Calculated properties

## gaseous MoCpMe(CO)3, name: tricarbonyl(cyclopentadienyl)(methyl)molybdenum
G0W0@ωB97X-D3(BJ)//ωB97X-D3(BJ) results
remark: not checked against measurements
ionization energy of occupied level 19, counted from the highest, degenerate levels grouped: 23.2 eV
ionization energy of occupied level 20, counted from the highest, degenerate levels grouped: 27.5 eV
ionization energy of occupied level 21, counted from the highest, degenerate levels grouped: 34.0 eV

## gaseous RuCpEt(CO), name: carbonyl(cyclopentadienyl)(ethyl)ruthenium
G0W0@ωB97X-D3(BJ)//ωB97X-D3(BJ) results
remark: not checked against measurements
ionization energy of occupied level 19, counted from the highest, degenerate levels grouped: 19.9 eV
ionization energy of occupied level 20, counted from the highest, degenerate levels grouped: 22.8 eV
ionization energy of occupied level 21, counted from the highest, degenerate levels grouped: 24.2 eV
ionization energy of occupied level 22, counted from the highest, degenerate levels grouped: 27.1 eV
ionization energy of occupied level 23, counted from the highest, degenerate levels grouped: 33.4 eV

## gaseous ZrCl2(OtBu), name: (tert-butoxo)dichlorozirconium
G0W0@ωB97X-D3(BJ)//ωB97X-D3(BJ) results
remark: not checked against measurements
ionization energy of occupied level 19, counted from the highest, degenerate levels grouped: 30.4 eV
ionization energy of occupied level 20, counted from the highest, degenerate levels grouped: 37.1 eV
ionization energy of occupied level 21, counted from the highest, degenerate levels grouped: 37.9 eV

## gaseous Ti(tBu)(OMe)3, name: (tert-butyl)trimethoxotitanium
G0W0@ωB97X-D3(BJ)//ωB97X-D3(BJ) results
remark: not checked against measurements
ionization energy of occupied level 19, counted from the highest, degenerate levels grouped: 24.6 eV
ionization energy of occupied level 20, counted from the highest, degenerate levels grouped: 30.0 eV

## gaseous WEtCl5, name: pentachloro(ethyl)tungsten
G0W0@ωB97X-D3(BJ)//ωB97X-D3(BJ) results
remark: not checked against measurements
ionization energy of occupied level 19, counted from the highest, degenerate levels grouped: 25.9 eV

## gaseous RhCp(PMe3), name: (cyclopentadienyl)(trimethylphosphine)rhodium
G0W0@ωB97X-D3(BJ)//ωB97X-D3(BJ) results
remark: not checked against measurements; a ground state's spin is unsure
ionization energy of occupied level 19, counted from the highest, degenerate levels grouped: 13.8 eV
ionization energy of occupied level 20, counted from the highest, degenerate levels grouped: 14.3 eV
ionization energy of occupied level 21, counted from the highest, degenerate levels grouped: 15.0 eV
ionization energy of occupied level 22, counted from the highest, degenerate levels grouped: 15.4 eV
ionization energy of occupied level 23, counted from the highest, degenerate levels grouped: 17.0 eV
ionization energy of occupied level 24, counted from the highest, degenerate levels grouped: 17.4 eV